Simulation summary

SrVAsO6 in P-31c, trigonal by r²SCAN (remark: has imaginary modes) => maximum imaginary frequency in the phonon spectrum (given as negative) -72 cm-1, phonon cut-off frequency ν_max 740 cm-1
BiMg2VO6 in Cmcm by r²SCAN (remark: has imaginary modes) => maximum imaginary frequency in the phonon spectrum (given as negative) -42 cm-1, phonon cut-off frequency ν_max 990 cm-1, highest zone-centre LO frequency 983 cm-1
ReO3-type AlF3 by r²SCAN (remark: has imaginary modes) => maximum imaginary frequency in the phonon spectrum (given as negative) -63 cm-1, phonon cut-off frequency ν_max 814 cm-1, highest zone-centre LO frequency 814 cm-1
HfO(SO4) in Pnma, orthorhombic by r²SCAN (remark: has imaginary modes) => maximum imaginary frequency in the phonon spectrum (given as negative) -64 cm-1, phonon cut-off frequency ν_max 1285 cm-1, highest zone-centre LO frequency 1284 cm-1